Q: What does HSE06 give for interstitial hydrogen close to the interface between Al$_2$O$_3$ and Al$_{0.25}$Ga$_{0.75}$N(0001) (a-Al$_2$O$_3$/Al$_{0.25}$Ga$_{0.75}$N(0001) (Ga face) interface 1, 5.1 Å into the a-Al$_2$O$_3$, 1 O bonded at q = +1, 2 Al bonded at q = -1) (remark: one site in one model; one charge is only metastable; the H stays a proton, with its electrons on the stack's own atoms; this method missed its lab check; includes rebonding)?
A: The Franck–Condon (vertical) charge transition level, 0 → +1, above the Al$_{0.25}$Ga$_{0.75}$N valence band edge is 2.69 eV, the relaxation energy after the vertical transition from charge 0 to +1 is 2.26 eV and the mass-weighted displacement ΔQ between charge states +1 and 0 is 3.4 amu^½ Å.